Simulation summary

SevenNet-l3i5 (machine-learned potential) run on HfZr (space group P-6m2), +2% biaxial strain in the (0001) plane (remark: without LO-TO splitting) finished: maximum zone-center phonon frequency (no LO-TO splitting) = 119 1/cm
MACE-MPA-0 (machine-learned potential) run on ZnPd2Ni5 (space group I4/mmm, No. 139) (remark: without LO-TO splitting) finished: maximum zone-center phonon frequency (no LO-TO splitting) = 233 1/cm